Calculated properties

## bare (1̄11) surface of monoclinic HfO₂, etch step *HfCl + HCl(g) → *HfCl-Cl + H (on 1 O), where Cl is shared with Hf (HCl splitting its H-Cl bond; once the site has reacted with 1 HCl), 1.31 nm² surface cell
r2SCAN+rVV10 results
remark: the saddle covers only a later part of the step
Hf-Cl separation at the saddle point (bond formed in the reaction): 2.75 Å
r(Cl-H) at the TS, bond broken: 2.20 Å
lower bound on the barrier's imaginary frequency along the reaction coordinate at the transition state: 33 cm⁻¹